1. BaZrN2 (P4/nmm): r2SCAN scattering efficiency of the strongest Raman line above 50 cm⁻¹ 837.1 10⁻⁹ per cm and steradian, scattering efficiency of all the Raman lines above 50 cm⁻¹, longitudinal ones aside 2889.6 10⁻⁹ per cm and steradian, share of the strongest Raman line in the spectrum's area 29 %, highest vibration at Γ, without the longitudinal shift 713 cm⁻¹